{"formula": "hydroxylated bixbyite In2O3(111) surface with a bridging OH density of 3.4 nm⁻²", "case": "reaction O-H* + Si2Cl6 → O-Si(SiCl3)Cl2* + HCl (first ligand exchange; SiCl3 = trichlorosilyl), 1.78 nm² cell", "xc": "ωB97M-V//r2SCAN+rVV10", "remark": "not checked against measurements; a more strongly bound state lies off this path", "adsorption energy before reaction (negative if bound) [eV]": -1.68}
{"formula": "amorphous 4:1:1 indium-gallium-zinc oxide", "case": "In atom (bonded to 5 O and 1 H; to 6 O without the defect; 2.08 Å from the defect) at an O vacancy holding one H (charge +1; as H on metal; the missing O was bonded to 4 In; nearest metals In at 2.1 Å, In at 2.2 Å, In at 2.3 Å, In at 2.8 Å and In at 3.8 Å)", "xc": "r2SCAN meta-GGA", "remark": "such values missed their lab check, which had only other elements; a learned potential made the glass", "quadrupole coupling C_Q of ¹¹⁵In [MHz]": 248, "field-gradient asymmetry η": 0.30}
{"formula": "excess sulfur atom in a-TiSi", "case": "in one cell, at the most stable site, with nearby atoms Ti 2.36, Ti 2.39, Ti 2.41, Ti 2.43, Ti 2.50 Å away", "xc": "r2SCAN meta-GGA", "remark": "a most stable site has a host atom moved to another place, and a lower one may have been missed; a learned potential made the glass", "vibrational frequency of S in the fixed host (lowest of three modes) [cm⁻¹]": 241, "vibrational frequency of S in the fixed host (middle of three modes) [cm⁻¹]": 310, "vibrational frequency of S in the fixed host (highest of three modes) [cm⁻¹]": 365}
{"formula": "monoclinic HfO2(-111) after fluorination to a coverage of 18.3 F/nm²", "case": "one impact of a neutral 25 eV Ar atom, incident at 55° from the normal, on a line that passes 1.85 Å from F 1.2 Å above the top and 0.91 Å from F 0.9 Å above the top, slab at 0 K", "xc": "r2SCAN meta-GGA", "remark": "not checked against measurements; one trajectory, not a mean", "lasting energy change (of the relaxed slab and whatever left it, at rest, over the untouched slab and the free projectile) [eV]": 0.63}
{"formula": "wurtzite beryllia", "case": "defect pair of a B-for-Be substitution and a B-for-Be substitution, charge 0, C1 symmetry, local vibrational mode: the 2nd highest of 2, shared by the defect's B and B", "xc": "PBEsol at r2SCAN's lattice", "remark": "its lab check passed, but had no case like this; may lie within the host's longitudinal optical band", "harmonic wavenumber [cm-1]": 1070}
{"formula": "*MoBr4 + *SiH3 → *MoBr3 + *SiH3Br on Si-terminated Mo5Si3(110)", "xc": "rev-vdW-DF2", "remark": "this method missed its lab check; close to its periodic image, so may depend on the cell's size", "activation barrier from the separately adsorbed reactants [eV]": 1.22}
{"formula": "amorphous 3:1:1 indium-gallium-zinc oxide", "case": "O atom (of a hydroxyl; neighbours Ga at 1.88 Å (which has 4 O), Zn at 2.15 Å (5 O), In at 2.32 Å (6 O); H at 1.023 Å; 1.02 Å from the defect) at interstitial H (charge +1; as a hydroxyl; nearest metals In at 2.5 Å, Ga at 2.6 Å, Zn at 2.6 Å, In at 2.6 Å and In at 2.7 Å)", "xc": "HSE06 ΔSCF on r2SCAN geometries", "remark": "a learned potential made the glass; without the cell's charged background, about 0.2 eV higher per unit of positive charge", "core-level O 1s binding-energy shift (relative to its element's mean in the defect-free film) [eV]": 1.18}
{"formula": "gaseous Ni(SiHCl2)(dmap)", "case": "dmap: 1-dimethylamino-2-propoxide", "xc": "ωB97M-V//ωB97X-D3(BJ)", "remark": "a ground state's spin is unsure", "energy of the singlet relative to the triplet [kJ/mol]": 12.3}
{"formula": "Si(CH3)4 + SiCl2 → CH3Si(CH3)2SiCl2CH3 (insertion, gas phase)", "xc": "ωB97X-D3(BJ)", "reaction entropy at 298 K and 1 bar [J/(mol K)]": -148.2, "zero-point contribution to the reaction enthalpy [kJ/mol]": 6.5}
{"formula": "the reaction Ti(N(CH3)2)3(Cp)* → Ti(N(CH3)2)3* + (Cp)* on Si-terminated C54-TiSi2(111) precovered with 17.6 Ti per nm²", "case": "1.82 nm² cell", "xc": "optB88-vdW//rev-vdW-DF2", "remark": "the same calculation in rev-vdW-DF2 missed its lab check on clean surfaces' barriers; the program warned about an electronic state; it binds differently on the clean surface", "energy of the transition state less that on the clean surface, both relative to the gas [eV]": -3.33}
{"formula": "the reaction HCOOH* → CHOH* + O* on Ru(10-15) precovered with 1.2 dmpd per nm²", "case": "1.69 nm² cell, dmpd: 2,4-dimethylpentadienyl", "xc": "optB88-vdW//rev-vdW-DF2", "remark": "not checked against measurements", "reaction energy (each species adsorbed separately) [eV]": -0.68}
{"formula": "gaseous AsMe2(NEtMe)", "case": "name: (ethylmethylamino)dimethylarsine", "xc": "binary-encounter-Bethe (BEB) theory on Hartree-Fock orbitals with an ωB97M-V threshold", "remark": "not checked against measurements", "electron-impact ionization rate coefficient (Maxwellian electrons, kT = 2 eV) [m³/s]": 7.9e-16, "electron-impact ionization rate coefficient (Maxwellian electrons, kT = 3 eV) [m³/s]": 5.1e-15, "electron-impact ionization rate coefficient (Maxwellian electrons, kT = 5 eV) [m³/s]": 2.9e-14, "electron-impact ionization rate coefficient (Maxwellian electrons, kT = 10 eV) [m³/s]": 1.4e-13}